| Formula | Space group | Case | measured | Functional | Remark | Result |
|---|---|---|---|---|---|---|
| Hf4Ti2OsRu | P4/mmm | - | - | LDA | - | DOS near EF (about ±0.4 eV) 1.170 states/eV per atom |
| HoPO4 | - | (110) film, about 10 Å thick | - | GGA-PBEsol | - | a 5.727 Å; b 5.727 Å; ⟨dNN⟩ 1.671 Å; distance between the outermost atomic planes 9.111 Å |
| Ba5SnS6 | C2/m | - | - | GGA-PBEsol | without LO-TO splitting | highest-frequency Γ mode without LO–TO splitting 229 cm^-1 |
| Ti4Mo5 | I4/mmm | - | - | GGA-PBEsol | - | DOS near EF (about ±0.4 eV) 1.123 states/eV per atom |
| In2AlBP4 | Amm2 | Ga substituting for Al, 1 in 4 | - | GGA-PBEsol | - | ΔE_sub 0.36 eV |
| Ba2Y2Bi2S | I4/mmm | (100) surface, 10.3 Å film | - | HSE12s | - | electron work function 2.65 eV |
| Zn7Al | P-6m2 | neutral zinc monovacancy (site 2 of 3), 48-atom host supercell, Zn-rich regime | - | r²SCAN | - | energy of formation 0.35 eV |
| B8 magnesium telluride | - | (11-20) slab, 8.4 Å slab | - | TASK | - | IP 6.19 eV |
| Mg2CdZn2Se5 | R3m | (11-20) slab, 4.1 Å slab | - | r²SCAN | - | electron affinity 3.22 eV |
| MgLaRhSi2 | I-4m2 | - | - | HSE06 | - | DOS near EF (about ±0.2 eV) 0.292 states/eV per atom |
| In4BiTe3 | I4/mmm | neutral tellurium monovacancy (site 2 of 2), 32-atom cell, chemical potentials of the pure elements | - | GGA-PBEsol | - | energy of formation 1.61 eV |
| TiPd2Zn | I4/mmm | cadmium-on-zinc substitution, with 20% cadmium | - | r²SCAN | - | a 3.982 Å; cell parameter along the c axis 7.477 Å; average of the 12 shortest interatomic distances from the doping site 2.804 Å; relative variation of the volume per atom 1.972 % |
| MgYHgTl | F-43m | (110) slab, 12.7 Å slab | - | HISS+SOC | - | computed band gap 0.00 eV |
| L12 Pt3Ag | - | - | a = 3.89 Å (L1_2) | r²SCAN | - | a 3.967 Å |
| Fe2Ir | C2/m | (100) slab, 8.3 Å slab | - | r²SCAN | - | computed band gap 0.00 eV |
| PtNi2 | C2/m | (100) surface, 7.7 Å film | - | r²SCAN | - | ⟨dNN⟩ 2.494 Å; distance between the top and bottom atomic planes of the slab 6.305 Å; shortest interatomic distance 2.451 Å |
| Cu2SiO3 | Cmc21 | gallium-on-silicon substitution, site fraction 1/6 | - | r²SCAN | - | total spin moment per cell 1 Bohr magnetons; largest local spin magnetic moment μ_spin 0.110 Bohr magnetons |
| Fe3Pt | Pm-3n | aluminum-on-iron substitution, site fraction 1/24 | - | r²SCAN | - | DOS near EF (about ±0.4 eV) 0.506 states/eV per atom; degree of spin polarisation around EF -44.26 %; total spin moment per cell 69.96 Bohr magnetons; largest local spin magnetic moment μ_spin 3.071 Bohr magnetons |
| ScHfZn2 | P4/mmm | - | - | r²SCAN | - | computed band gap 0.00 eV |
| Zr2CuAu3 | P4mm | - | - | r²SCAN | - | V/N 18.0 A^3/atom |
| CoRh3Pt2Al8 | Cm | - | - | GGA-PBEsol | - | V/N 14.4 A^3/atom |
| Mo3Ni2N | P4132 | neutral C interstitial, 24-atom cell, from the pure elements | - | HSE06 | doubtful: it includes the strain energy of another functional's geometry | energy of formation 1.58 eV |
| Ta4Pt | I4/m | (100) slab, 7.1 Å slab | - | r²SCAN | - | ⟨dNN⟩ 2.709 Å; distance between the top and bottom atomic planes of the slab 6.123 Å; shortest interatomic distance 2.683 Å |
| Ir5Rh4 | Immm | - | - | MACE-MPA-0 (machine-learned potential) | - | minimum optical phonon frequency ω_min at the Γ point (imaginary modes negative) 97.64 cm^-1 |
| Ag9ZnIn2 | P4/mmm | neutral indium monovacancy, supercell of 24 atoms | - | r²SCAN | - | mean radial displacement of the defect's first coordination shell (positive outward) -0.045 Å; maximum change in position of a host atom 0.073 Å |
| Ca2LaAgF8 | I4/mmm | neutral calcium monovacancy, 24-atom cell, chemical potentials of the pure elements | - | r²SCAN | - | energy of formation 10.72 eV |
| LaCu2InGe | P4/nmm | (100) surface, 4.3 Å film | - | GGA-PBEsol | - | DOS near EF (about ±0.2 eV) 0.906 states/eV per atom |
| SnHgS2 | P-3m1 | (10-10) slab, 12.6 Å slab | - | HSEsol | - | IP 5.59 eV |
| CoPd5As | P4/mmm | neutral arsenic monovacancy, 28-atom cell, chemical potentials of the pure elements | - | SevenNet-0 (machine-learned potential) | - | energy of formation 1.81 eV |
| Ba2SeH2 | P-3m1 | (10-11) slab, 10.4 Å slab | - | r²SCAN | - | electron affinity 0.52 eV |
| BaAu3Ge | - | (100)-oriented film, thickness: approx. 12 Å, indexing: ordered cell, substitution: Cu for outermost Au | - | GGA-PBEsol | - | ⟨dNN⟩ 2.595 Å; distance between the outermost atomic planes 9.759 Å; separation between a replacement atom and the closest atom in the rest of the thin film 2.334 Å |
| Sn5Ge6Si5 | P1 | neutral Sn vacancy (site 1 of 5), 32-atom cell, from the pure elements | - | PET-MAD-S 1.6 (machine-learned potential) | - | energy of formation 2.58 eV |